Simulation summary

O vacancy holding two H in amorphous Ga-Zn oxide (Ga:Zn = 2:1), avg. over sites by DFT-r2SCAN (remark: a learned potential made the glass; not checked against measurements; the RPA puts such levels lower in energy) → transition level below conduction band (+2/0) -0.18 eV, transition level below conduction band (+2/0, after any downhill hop at each charge) -0.14 eV
amorphous Si₃N₄ surface with 4.3 NH₂ nm⁻² and 4.3 NH nm⁻², reaction N-H* + Si3H8 → N-SiH(SiH3)2* + H2, cell footprint 1.16 nm², gas pressure set to 10 Pa by transition-state theory on r2SCAN+rVV10 (remark: this method missed its lab check on sticking probabilities; a higher saddle may lie on the way; a lower path may exist; its edge-sharing tetrahedra may be unusually reactive; one patch of a glass that a learned potential made; the slab has a lower form; with estimated vibrations) → log10 of the net rate per site in s⁻¹, ignoring competing reactions (150 °C) -11.4, log10 of the net rate per site in s⁻¹, ignoring competing reactions (250 °C) -9.6, log10 of the net rate per site in s⁻¹, ignoring competing reactions (350 °C) -8.3, log10 of the net rate per site in s⁻¹, ignoring competing reactions (450 °C) -7.4